PET-OMat-S (machine-learned potential) predicts that Na2CaPbCl6 (#146) has a G_H of 9.24 GPa, a polycrystalline Young's modulus (Hill) of 24.47 GPa, a c11 of 35.06 GPa, a c12 of 18.26 GPa, a c13 of 17.62 GPa and a c33 of 31.65 GPa.
r2SCAN meta-GGA gives Zr2NS (#194) (on the lattice of Zr2CS) a mean NN distance of 2.408 Å and an average of the 6 shortest interatomic distances from the N site of 2.303 Å.
DFT (PBEsol) predicts that CsCl-type ruthenium aluminide (+4.5% shear strain between [001] and [110]) has a lowest Γ-point phonon frequency excluding acoustic modes (imaginary reported as negative) of 292.2 1/cm.
HISS gives PtAg3 (#12) a density of electronic states g(E) within roughly 0.2 eV on either side of the Fermi level of 0.256 states/eV per atom and an average Fermi velocity of 11.22 10⁵ m/s.
rev-vdW-DF2 gives LaGa2Sb (#123) a density of electronic states g(E) within roughly 0.2 eV on either side of the Fermi level of 0.432 states/eV per atom.
HSE06 hybrid DFT gives InHCl (#139) (at 6 GPa) (remark: doubtful: two programs disagree under PBEsol) a volume per atom of 19.1 A^3/atom.
SevenNet-0+D3(BJ) (machine-learned potential) predicts that Al2AsPSe8 (#5) has a G_H of 8.61 GPa, a polycrystalline Young's modulus (Hill) of 23.37 GPa, a Poisson's ratio (Voigt–Reuss–Hill average) of 0.357, a polycrystalline longitudinal sound velocity of 2.964 km s⁻¹, a polycrystalline shear wave velocity of 1.398 km s⁻¹ and a Θ_D (elastic) of 160.5 K.
HISS+SOC gives Pb3Sn3S2Se4 (#164) (remark: doubtful: the gap is so narrow that the bands may be crossed or inverted) a calculated bandgap energy of 0.12 eV.
HSE06 hybrid DFT gives D022 tantalum trialuminide (-1% biaxial strain in the (100) plane) a calculated bandgap energy of 0.00 eV. In the lab, unstrained TaAl3 (I4/mmm) shows a band gap of 0 eV (metallic, no gap).
DFT (PBEsol) gives Ba4SnSiS8 (#6) an electron band mass of 0.62 m₀.
r2SCAN meta-GGA gives CuScSiTe4 (#82) a formation enthalpy of -0.46 eV per atom.
r2SCAN meta-GGA predicts that CdMg4S4Se (#119) (-4.5% biaxial strain in the (110) plane, other dimensions held) has a lowest Γ-point phonon frequency excluding acoustic modes (imaginary reported as negative) of 46.01 1/cm, a relative permittivity ε_r (electronic contribution, averaged over directions) of 4.205 and an isotropically averaged refractive index n(λ → ∞) of 2.051.
rVV10 predicts that zirconium trisulfide (#11) has a lowest Γ-point phonon frequency excluding acoustic modes (imaginary reported as negative) of 78.76 1/cm.
PET-OMat-S (machine-learned potential) predicts that Ti4PSb3 (#65) has a lowest Γ-point phonon frequency excluding acoustic modes (imaginary reported as negative) of 42.40 1/cm.
PET-MAD-S 1.6 (machine-learned potential) predicts that WAl (#129) (on the lattice of WSi) has a lowest Γ-point phonon frequency excluding acoustic modes (imaginary reported as negative) of 166.9 1/cm.
DFT-LDA gives Mg2Zn2SeTe3 (#115) a bulk modulus K of 49 GPa.
WC predicts that KNaOsO4 (#82) has a lowest Γ-point phonon frequency excluding acoustic modes (imaginary reported as negative) of 105.7 1/cm.
PET-MAD-S 1.6 (machine-learned potential) predicts that Al2S2Te (#109) (remark: without LO-TO splitting) has a highest optical phonon frequency at Γ of 481 1/cm.
optB88-vdW predicts that Hf2ZrS5Se (#8) has a formation enthalpy of -1.80 eV per atom.
HSE06 hybrid DFT predicts that VWO2 (#166) (remark: without LO-TO splitting) has a highest optical phonon frequency at Γ of 642 1/cm.
AM05 predicts that NbW2Mo9 (#71) (remark: doubtful: it includes the strain energy of another functional's geometry) has an energy of mixing ΔE_mix (reference states: NbMo3 and WMo3, both in space group Immm) of -5.108 meV atom⁻¹.
MACE-MPA-0 (machine-learned potential) predicts that HfCo2B2 (#139) has a volume per atom of 10.0 A^3/atom.
r2SCAN+rVV10 gives Mg6In2O (P4/mmm) a volume per atom of 18.8 A^3/atom.
r2SCAN meta-GGA predicts that CsRbLi2Hg2S4 (#35) (remark: without LO-TO splitting) has a highest optical phonon frequency at Γ of 387 1/cm.